crystal; case; method; remark; result
formation of neutral [Ag(C₃H₄N₂)(OH)] from [Ag(C₃H₄N₂)(H₂O)₃]⁺ in aqueous solution with release of H⁺ and 2 H₂O; ligand, in any protonation state: pyrazole; DLPNO-CCSD(T)/CBS//B3LYP-D4 plus ωB97M-V/SMD solvation with no outer waters and a literature proton hydration energy; "the same calculation in ωB97M-V/SMD missed its lab check; the method's mean absolute error on like measurements is 4.4 log units"; pKa value at 25 °C 6.7
reaction [In(C₂H₆O₇P₂)(H₂O)₄]⁺(aq) ⇌ [In(C₂H₆O₇P₂)(OH)(H₂O)₃](aq) + H⁺(aq); ligand, in any protonation state: 1-hydroxyethane-1,1-diphosphonate; PBE0-D3(BJ)/SMD//B3LYP-D4 with 12 explicit outer waters; "the same calculation in ωB97M-V/SMD missed its lab check; the method's mean absolute error on like measurements is 2.2 log units"; pKa value at 25 °C 5.6
ionization of [Ce(HO₂)(H₂O)₆]²⁺ in water to H⁺ and the conjugate base [Ce(HO₂)(OH)(H₂O)₅]⁺; ligand, in any protonation state: peroxide; r²SCAN-D4/SMD//B3LYP-D4 with 12 explicit outer waters; "the same calculation in ωB97M-V/SMD missed its lab check; the method's mean absolute error on like measurements is 2.6 log units; Ce's f orbital was held fixed, which can move it by several kJ/mol"; pKa value at 25 °C 5.8
aqueous acid–base equilibrium [MoO₂(C₄H₅O₆)(OH)(H₂O)] ⇌ H⁺ + [MoO₂(C₄H₄O₆)(OH)(H₂O)]⁻; ligand, in any protonation state: L-tartrate; ωB97M-V/SMD//B3LYP-D4 with 12 explicit outer waters; "this method missed its lab check; the method's mean absolute error on like measurements is 1.6 log units"; "pKa value at 25 °C 3.9; standard molar Gibbs energy of reaction at 25 °C 22.2 kJ/mol"
reaction [Mn(HO₂)(H₂O)₅]⁺(aq) ⇌ [Mn(HO₂)(OH)(H₂O)₄](aq) + H⁺(aq); ligand, in any protonation state: peroxide; ωB97M-V/SMD//B3LYP-D4 with no outer waters and a literature proton hydration energy; "this method missed its lab check; the method's mean absolute error on like measurements is 4.1 log units"; "pKa value at 25 °C 11.7; standard molar Gibbs energy of reaction at 25 °C 66.6 kJ/mol"
aqueous equilibrium [CdCl3(H2O)3]⁻ ⇌ [CdCl3(OH)]²⁻ + 2 H2O + H⁺; -; DLPNO-CCSD(T)/CBS//B3LYP-D4 plus ωB97M-V/SMD solvation with no outer waters and a literature proton hydration energy; "the same calculation in ωB97M-V/SMD missed its lab check; the method's mean absolute error on like measurements is 4.4 log units"; pKa value at 25 °C 9.4
reaction [Ti(OH)₃(H₂O)₃]⁺(aq) ⇌ [Ti(OH)₄(H₂O)₂](aq) + H⁺(aq); -; DLPNO-CCSD(T)/CBS//B3LYP-D4 plus ωB97M-V/SMD solvation with no outer waters and a literature proton hydration energy; "the same calculation in ωB97M-V/SMD missed its lab check; the method's mean absolute error on like measurements is 4.4 log units"; pKa value at 25 °C 4.9
aqueous acid–base equilibrium [VO(OH)₂(H₂O)₂] ⇌ H⁺ + [VO(OH)₃(H₂O)]⁻; -; LC-ωPBE-D3(BJ)/SMD//B3LYP-D4 with no outer waters and a literature proton hydration energy; "the same calculation in ωB97M-V/SMD missed its lab check; the method's mean absolute error on like measurements is 4.1 log units"; pKa value at 25 °C 8.3
aqueous equilibrium [Bi(NH3)2(H2O)6]³⁺ ⇌ [Bi(NH3)2(OH)(H2O)3]²⁺ + 2 H2O + H⁺; -; PBE0-D3(BJ)/SMD//B3LYP-D4 with 12 explicit outer waters; "the same calculation in ωB97M-V/SMD missed its lab check; the method's mean absolute error on like measurements is 2.2 log units"; pKa value at 25 °C -0.4
addition of H₂O to [Ge(C₆H₄O₂)(OH)₃]⁻ with loss of H⁺ to form [Ge(C₆H₄O₂)(OH)₄]²⁻ in aqueous media; ligand, in any protonation state: catecholate; LC-ωPBE-D3(BJ)/SMD//B3LYP-D4 with no outer waters and a literature proton hydration energy; "the same calculation in ωB97M-V/SMD missed its lab check; the method's mean absolute error on like measurements is 4.1 log units"; pKa value at 25 °C 18.5
ionization of [Mn(C₂H₃N₃)(H₂O)₅]²⁺ in water to H⁺ and the conjugate base [Mn(C₂H₂N₃)(H₂O)₅]⁺; ligand, in any protonation state: 1,2,4-triazole; ωB97M-V/SMD//B3LYP-D4 with 12 explicit outer waters; "this method missed its lab check; the method's mean absolute error on like measurements is 1.6 log units"; "pKa value at 25 °C 8.5; standard molar Gibbs energy of reaction at 25 °C 48.3 kJ/mol"
aqueous acid–base equilibrium [As(OH)₃] ⇌ H⁺ + [AsO(OH)₂]⁻; -; PBE0-D3(BJ)/SMD//B3LYP-D4 with 12 explicit outer waters; "the same calculation in ωB97M-V/SMD missed its lab check; the method's mean absolute error on like measurements is 2.2 log units; a structure keeps a stray imaginary mode"; pKa value at 25 °C 7.9
the aqueous equilibrium [CoCl2(H2O)4]⁺ ⇌ [CoCl2(OH)(H2O)3] + H⁺; -; ωB97M-V/SMD//B3LYP-D4 with no outer waters and a literature proton hydration energy; "this method missed its lab check; the method's mean absolute error on like measurements is 4.1 log units; a closed shell was kept, though an open one is lower"; "pKa value at 25 °C -0.3; standard molar Gibbs energy of reaction at 25 °C -1.7 kJ/mol"
ionization of [GaF(H₂O)₅]²⁺ in water to H⁺ and the conjugate base [GaF(OH)(H₂O)₄]⁺; -; LC-ωPBE-D3(BJ)/SMD//B3LYP-D4 with no outer waters and a literature proton hydration energy; "the same calculation in ωB97M-V/SMD missed its lab check; the method's mean absolute error on like measurements is 4.1 log units"; pKa value at 25 °C -0.1
reaction [AlCl₂(H₂O)₄]⁺(aq) ⇌ [AlCl₂(OH)(H₂O)₃](aq) + H⁺(aq); -; r²SCAN-D4/SMD//B3LYP-D4 with 12 explicit outer waters; "the same calculation in ωB97M-V/SMD missed its lab check; the method's mean absolute error on like measurements is 2.6 log units; a structure keeps a stray imaginary mode"; pKa value at 25 °C 5.1
acid dissociation [GeF₂(OH)₂(H₂O)₂] ⇌ [GeF₂(OH)₃]⁻ + H₂O + H⁺ in aqueous solution; -; DLPNO-CCSD(T)/CBS//B3LYP-D4 plus ωB97M-V/SMD solvation with no outer waters and a literature proton hydration energy; "the same calculation in ωB97M-V/SMD missed its lab check; the method's mean absolute error on like measurements is 4.4 log units"; pKa value at 25 °C -6.3
aqueous deprotonation C₂HO₄⁻ → C₂O₄²⁻ + H⁺; ligand, in any protonation state: oxalate; ωB97M-V/SMD//B3LYP-D4 with 12 explicit outer waters; the method's mean absolute error on like measurements is 1.1 log units; "pKa value at 25 °C 4.2; standard molar Gibbs energy of reaction at 25 °C 23.9 kJ/mol"
the aqueous equilibrium [PbCl(H2O)3]⁺ ⇌ [PbCl(OH)(H2O)2] + H⁺; -; PBE0-D3(BJ)/SMD//B3LYP-D4 with 12 explicit outer waters; "the same calculation in ωB97M-V/SMD missed its lab check; the method's mean absolute error on like measurements is 2.2 log units"; pKa value at 25 °C 7.9
dissociation of [In(C₄H₅O₆)(H₂O)₅]²⁺ into [In(C₄H₄O₆)(H₂O)₄]⁺, H₂O and H⁺ in water; ligand, in any protonation state: L-tartrate; PBE0-D3(BJ)/SMD//B3LYP-D4 with 12 explicit outer waters; "the same calculation in ωB97M-V/SMD missed its lab check; the method's mean absolute error on like measurements is 2.2 log units"; pKa value at 25 °C 1.2
ionization of [Mg(NH₃)(H₂O)₅]²⁺ in water to H⁺ and the conjugate base [Mg(NH₃)(OH)(H₂O)₄]⁺; -; ωB97M-V/SMD//B3LYP-D4 with 12 explicit outer waters; "this method missed its lab check; the method's mean absolute error on like measurements is 1.6 log units"; "pKa value at 25 °C 8.5; standard molar Gibbs energy of reaction at 25 °C 48.8 kJ/mol"
aqueous acid–base equilibrium [ZrF₂(OH)₂(H₂O)₂] ⇌ H⁺ + [ZrF₂(OH)₃(H₂O)]⁻; -; PBE0-D3(BJ)/SMD//B3LYP-D4 with no outer waters and a literature proton hydration energy; "the same calculation in ωB97M-V/SMD missed its lab check; the method's mean absolute error on like measurements is 4.1 log units"; pKa value at 25 °C 9.7
the aqueous equilibrium [Ge(OH)3(H2O)2]⁺ ⇌ [Ge(OH)4] + H2O + H⁺; -; ωB97M-V/SMD//B3LYP-D4 with no outer waters and a literature proton hydration energy; "this method missed its lab check; the method's mean absolute error on like measurements is 4.1 log units"; "pKa value at 25 °C -10.9; standard molar Gibbs energy of reaction at 25 °C -62.4 kJ/mol"
the aqueous equilibrium [GeF3(OH)(H2O)2] ⇌ [GeF3(OH)2]⁻ + H2O + H⁺; -; r²SCAN-D4/SMD//B3LYP-D4 with 12 explicit outer waters; "the same calculation in ωB97M-V/SMD missed its lab check; the method's mean absolute error on like measurements is 2.6 log units"; pKa value at 25 °C 4.3
reaction [Zn(HSO₄)(H₂O)₅]⁺(aq) ⇌ [Zn(SO₄)(H₂O)₅](aq) + H⁺(aq); ligand, in any protonation state: sulfate; ωB97M-V/C-PCM//B3LYP-D4 with no outer waters and a literature proton hydration energy; the same calculation in ωB97M-V/SMD missed its lab check; pKa value at 25 °C -4.5
the aqueous equilibrium [Sc(NH3)(H2O)7]³⁺ ⇌ [Sc(NH3)(OH)(H2O)4]²⁺ + 2 H2O + H⁺; -; PBE0-D3(BJ)/SMD//B3LYP-D4 with 12 explicit outer waters; "the same calculation in ωB97M-V/SMD missed its lab check; the method's mean absolute error on like measurements is 2.2 log units"; pKa value at 25 °C -3.5
loss of H⁺ and H₂O from [CuF(H₂O)₅]⁺ to give [CuF(OH)(H₂O)₃] in water; -; ωB97M-V/SMD//B3LYP-D4 with 12 explicit outer waters; "this method missed its lab check; the method's mean absolute error on like measurements is 1.6 log units"; "pKa value at 25 °C 7.3; standard molar Gibbs energy of reaction at 25 °C 41.8 kJ/mol"
the aqueous equilibrium [NbO(C2O4)(OH)(H2O)2] ⇌ [NbO(C2O4)(OH)2(H2O)]⁻ + H⁺; ligand, in any protonation state: oxalate; LC-ωPBE-D3(BJ)/SMD//B3LYP-D4 with no outer waters and a literature proton hydration energy; "the same calculation in ωB97M-V/SMD missed its lab check; the method's mean absolute error on like measurements is 4.1 log units"; pKa value at 25 °C -1.8
the aqueous equilibrium [MoCl(H2O)5]²⁺ ⇌ [MoCl(OH)(H2O)4]⁺ + H⁺; -; PBE0-D3(BJ)/SMD//B3LYP-D4 with 12 explicit outer waters; "the same calculation in ωB97M-V/SMD missed its lab check; the method's mean absolute error on like measurements is 2.2 log units"; pKa value at 25 °C 3.2
the aqueous equilibrium [Fe(C6H5O2)(H2O)4]²⁺ ⇌ [Fe(C6H4O2)(H2O)4]⁺ + H⁺; ligand, in any protonation state: catecholate; PBE0-D3(BJ)/SMD//B3LYP-D4 with 12 explicit outer waters; "the same calculation in ωB97M-V/SMD missed its lab check; the method's mean absolute error on like measurements is 2.2 log units; a ligand is largely a radical, so the oxidation state is only formal"; pKa value at 25 °C -4.5
dissociation of [Pb(NH₃)(H₂O)₅]²⁺ into [Pb(NH₃)(OH)(H₂O)₂]⁺, H⁺ and 2 H₂O in water; -; r²SCAN-D4/SMD//B3LYP-D4 with no outer waters and a literature proton hydration energy; "the same calculation in ωB97M-V/SMD missed its lab check; the method's mean absolute error on like measurements is 4.0 log units"; pKa value at 25 °C 5.3
the aqueous equilibrium C7H6O3 ⇌ C7H5O3⁻ + H⁺; ligand, in any protonation state: salicylate; LC-ωPBE-D3(BJ)/SMD//B3LYP-D4 with no outer waters and a literature proton hydration energy; "the same calculation in ωB97M-V/SMD missed its lab check; the method's mean absolute error on like measurements is 3.8 log units"; pKa value at 25 °C 5.1
ionization of [Ni(C₂H₈N₂)(H₂O)₄]²⁺ in water to H⁺ and the conjugate base [Ni(C₂H₈N₂)(OH)(H₂O)₃]⁺; ligand, in any protonation state: ethylenediamine; r²SCAN-D4/SMD//B3LYP-D4 with no outer waters and a literature proton hydration energy; "the same calculation in ωB97M-V/SMD missed its lab check; the method's mean absolute error on like measurements is 4.0 log units"; pKa value at 25 °C 12.0